At the r2SCAN ΔSCF on r2SCAN+rVV10 geometries level, an Al atom (in CH3Al; bonded to C, and to O and 2 Ir of the surface) of reacted AlHMe2 (split into CH3Al (on Ir and O), H (on Ir) and CH3 (on O)) on Ir(111)-(2×2) with 0.25 ML of O in fcc sites (adsorption density 0.98 nm⁻²) (remark: its lab check passed, but had no case like this; its calibration, in a metal, may not carry over; other products may be lower) shows an Al 2p3/2 core-electron binding energy (CEBE) from EF on a scale anchored to one measured line of 72.60 eV.

At the optB88-vdW//rev-vdW-DF2 level, the reaction cyclo[C(CH3)(SiI2)CHCHCHCH]* → cyclo[C(CH3)(SiI)CHCHCHCH]* + I* on Si-terminated PtSi(011) (axes b < a < c) (remark: the same calculation in rev-vdW-DF2 missed its lab check; the saddle has no imaginary mode on a rigid slab) shows a transition-state energy relative to the adsorbed reactant of 0.54 eV.

According to HSE06, O-site N in amorphous In-Ga mixed oxide ([In]:[Ga] = 2:1) (site average, EF at the conduction-band edge, referenced to ½N₂ and ½O₂) (remark: a learned potential made the glass; not checked against measurements, and a related check on crystals missed) has an E_f (q = +1) of 5.20 eV and an E_f (q = -1) of 4.10 eV.

At the transition-state theory on HSE06-D3(BJ)//r2SCAN+rVV10 with a CCSD(T) cluster correction level, the etch step (*O)2SiF2 + CF4(g) → (*O)SiF3 + *OCF3 (CF4 breaking the Si-O back bond) on α-quartz SiO2(0001) with 9.7 geminal silanols per nm² (1.44 nm² cell) (remark: r2SCAN+rVV10 missed its lab check on barriers; a lower path may exist) shows a log base 10 of the number of barrier crossings per second per open site from the gas at 25 °C and 1 Torr of -77.5, a log base 10 of the number of barrier crossings per second per open site from the gas at 250 °C and 1 Torr of -43.8, a log base 10 of the number of barrier crossings per second per open site from the gas at 600 °C and 1 Torr of -25.7 and a log₁₀ of the surface reaction rate constant k (s⁻¹) from the adsorbed state at 25 °C of -69.1.

According to ωB97M-V/SMD//B3LYP-D4 with no outer waters, Pt(NH₃)₄²⁺ (aq) (singlet with a square-planar ligand arrangement) has an IAO partial charge of Pt of 0.76 e, a mean IAO partial charge per coordinated ammonia molecule of 0.31 e and an IAO charge on the most positive H of 0.354 e.

At the r2SCAN + Boltzmann transport with a constant relaxation time level, CoGa₃ (P4₂/mnm) (crystal structure from r2SCAN) (remark: this method missed its lab check on Hall coefficients for a constant mean free path; the mean Hall coefficient's sign depends on the scattering that is assumed) shows an ordinary Hall coefficient R0 at 295 K in a weak field parallel to a (negative for electron-like carriers) of 0.811 ×10⁻¹⁰ m³/C, an ordinary weak-field Hall coefficient at 295 K with the field along the c axis (negative for electron-like carriers) of -12.4 ×10⁻¹⁰ m³/C and an ordinary Hall coefficient R0 in the weak-field limit at 295 K, averaged over directions (negative for electron-like carriers) of -3.60 ×10⁻¹⁰ m³/C.

According to PBE0-D3(BJ)//ωB97X-D3(BJ), the gas-phase dissociation PhOMe → Ph + OCH3 (parent molecule: anisole) (remark: not checked against measurements) has a bond strength (BDE, 0 K) of 4.15 eV.

According to transition-state theory on r2SCAN+rVV10, the reaction C3H9OSi* + H* → C3H10OSi at a full inhibitor layer of (dimethylamino)trimethylsilane (bound by SiMe3(NMe2) + H* → SiC3H9* + C2H7N; 3.4 per nm²) on a-InGaZnO₄ (6.9 OH/nm²) (1.16 nm² surface unit cell) (remark: this method missed its lab check on layers' densities and losses; one patch of a glass that a learned potential made; the loss may only thin the layer; the saddle may be that of another motion; the slab has a lower form) has a log10 of the site-normalized net reaction rate in s⁻¹ at 150 °C, with competing channels neglected of -14.4, a log10 of the site-normalized net reaction rate in s⁻¹ at 250 °C, with competing channels neglected of -8.1, a log10 of the site-normalized net reaction rate in s⁻¹ at 350 °C, with competing channels neglected of -3.8 and a log10 of the site-normalized net reaction rate in s⁻¹ at 450 °C, with competing channels neglected of -0.7.

At the r2SCAN+rVV10 level, an inhibitor layer of (dimethylamino)trimethylsilane (bound by SiMe3(NMe2) → SiC5H14N* + ½ H2) on clean (0001) facet of Ru (supercell area 1.57 nm², surface density 0.6 molecules per nm²) shows a van der Waals surface coverage of 0.27, a maximum gap diameter, d_max of 7.8 Å and a mean molecular height above the surface, measured to the topmost atom of 5.4 Å.

At the r2SCAN level, an O atom (bonded to 3 In and 1 Ga; 3.62 Å from the defect) at an O vacancy (charge +2; the missing O was bonded to 2 In and 2 Zn; nearest metals Zn at 2.2 Å, Zn at 2.4 Å, In at 2.5 Å, In at 2.7 Å and Ga at 2.9 Å) in amorphous In-Ga-Zn oxide (In:Ga:Zn = 2:1:1) (remark: not checked against measurements; a learned potential made the glass; includes a lasting rearrangement of the glass; without the cell's charged background, about 0.2 eV higher per unit of positive charge; with the core hole its sign may differ) shows an initial-state ΔBE(O 1s) vs. the O mean in the defect-free film of 0.38 eV and an initial-state O 1s core-level shift (CLS) from the same atom's binding energy in the pristine structure of -0.02 eV.

At the PBEsol level, LaRhZn (Pnma) (structure optimized with r2SCAN, axes chosen so that c > a > b) shows an average carrier speed at the Fermi level of 3.56 ×10⁵ m/s.

According to scalar-relativistic r2SCAN, the isolated neutral F–Br diatomic system (ΔE = E_pair − ΣE_atom, lowest electronic state identified) (remark: not checked against measurements) has an interaction energy ΔE_int at 1 Å of 40.68 eV, an interaction energy ΔE_int at 1.1 Å of 21.80 eV, an interaction energy ΔE_int at 1.2 Å of 10.81 eV, an interaction energy ΔE_int at 1.3 Å of 4.438 eV, an interaction energy ΔE_int at 1.4 Å of 0.787 eV and an interaction energy ΔE_int at 1.5 Å of -1.232 eV.

At the r2SCAN on r2SCAN+rVV10 geometries level, a surface Cu atom (bonded to 9 Cu, and to C of the adsorbate; 0.1 Å above the adsorbate-free surface's top heavy atom; one of 3 alike) beside intact adsorbed CH3 on uncovered (111) face of copper (adsorption density 1.14 nm⁻²) shows a ground-state QTAIM charge of Cu of 0.12 e and a Bader charge on Cu in the core-hole state, including the charge of the hole of 0.62 e.

According to rev-vdW-DF2//r2SCAN+rVV10, the reaction Zr(PMe3)* + PMe3(g) → Zr(PMe3)2* at a top Zr atom (originally bonded to 6 F) on β-phase ZrF₄(100) (surface unit cell of 1.54 nm²) (remark: not checked against measurements; a state may be metastable) has a ΔE_rxn for the ligand-uptake step of -0.25 eV.

According to PBE0-D3(BJ)//ωB97X-D3(BJ), the gas-phase DEA reaction SiFClBrI + e⁻ → SiFClI⁻ + Br (remark: not checked against measurements) has a thermochemical threshold at 0 K of 0.97 eV.

At the r2SCAN with semicore states level, a Zn atom (bonded to 4 O at 1.91 to 2.01 Å) in non-crystalline In-Zn oxide of metal composition In:Zn = 1:3 (quenched sample no. 3, free of defects) (remark: such values missed their lab check; a learned potential made the glass) shows a ⁶⁷Zn quadrupolar coupling constant C_Q of 22.2 MHz.

At the ωB97X-D3(BJ) level, the transition state of the gas-phase reaction Ru(cyclo[CHCHCHCHN])(EtCp) + Si(NH2)4 → Ru(NHSi(NH2)3)(EtCp) + cyclo[CHCHCHCHNH] (singlet path; second reactant: a molecular model of an amino group; surface modeled: silicon nitride) (remark: another of the model's groups binds in the highest saddle, which may lie too low) shows a breaking Ru–N bond length of 2.32 Å, a Mayer bond order for the Ru-N bond being cleaved of 0.28, a breaking H–N bond length of 1.37 Å, a Mayer bond order for the H-N bond being cleaved of 0.37, a forming Ru–N bond length of 2.19 Å and a Mayer bond order of the forming Ru-N bond of 0.43.

According to HSE06, Ge on the N site in β-trisilicon tetranitride (N site, CN = 3 (Si), d_avg = 1.74 Å, M = 1 μB (q = -2), 0 μB (q = -3)) (remark: it has rearranged away from the named sites; one charge is never the lowest (negative U); such values missed their lab check) has an emission FWHM at 0 K for hole capture in charge state -3 of 0.78 eV.

At the r2SCAN-D4/SMD//B3LYP-D4 with no outer waters level, the aqueous conversion of [Ba(OH)(H2O)7]⁺ (distorted dodecahedral, singlet) to [Ba(OH)(H2O)6]⁺ (capped octahedral, singlet) (balanced with H2O(l)) (remark: not checked against measurements) shows a standard Gibbs energy difference (products − reactants) at 25 °C of 3.6 kJ/mol.

At the rev-vdW-DF2//r2SCAN+rVV10 level, RuCp2 adsorbed on Si(100)-(2×1), with one Cl on each dimer atom (non-dissociative adsorption, θ = 0.85 nm⁻²) (remark: not checked against measurements) shows an adsorption energy (negative if bound) of -0.47 eV.

At the r2SCAN+rVV10 level, wurtzite ZnO with Ca on 41.7% of the cation sites (stress-free, one quasi-random Zn28Ca20O48 cell, single domain) (remark: not checked against measurements) shows a piezoelectric constant e33 of 2.35 C m⁻², a piezoelectric constant e31 of -0.64 C m⁻², a piezoelectric constant e15 of -0.32 C m⁻² and a thin-film piezoelectric stress constant e31,f (clamped) of -2.97 C m⁻².

At the ωB97M-V//ωB97X-D3(BJ) level, the gas-phase dissociative electron attachment e⁻ + RuCpH → RuH + Cp⁻ (remark: not checked against measurements) shows a thermochemical threshold at 0 K of 1.97 eV.

According to transition-state theory on ωB97M-V//r2SCAN+rVV10, tricarbonyl(trimethylenemethane)ruthenium adsorbed on a full inhibitor layer of bis(dimethylamino)dimethylsilane (bound by SiMe2(NMe2)2 + H* → SiC4H12N* + C2H7N; 2.0 per nm²), less one molecule per cell, on amorphous TiO2 with 4.1 OH per nm² (1.46 nm² cell) (remark: not checked against measurements; one patch of a glass that a learned potential made; with estimated vibrations) has an Arrhenius activation energy for molecular desorption (250 °C) of 0.75 eV, a lg(k_des/s⁻¹), molecular desorption, T = 150 °C of 8.6, a lg(k_des/s⁻¹), molecular desorption, T = 250 °C of 10.3 and a lg(k_des/s⁻¹), molecular desorption, T = 350 °C of 11.5.

According to r2SCAN molecular dynamics, one impact of a neutral 14 eV Ar atom on graphite(0001) (incident at 45° from the normal, on a line that passes 2.00 Å from C at the top and 1.01 Å from C at the top, slab at 0 K, at the moment of the greatest force on the projectile) (remark: one trajectory, not a mean) has a force acting on the projectile of 13.4 eV/Å, a projectile–nearest C distance of 2.04 Å, an instantaneous penetration depth of the projectile from the topmost host atom (negative above it) of -1.65 Å and a kinetic energy (KE) of the impinging particle of 6.80 eV.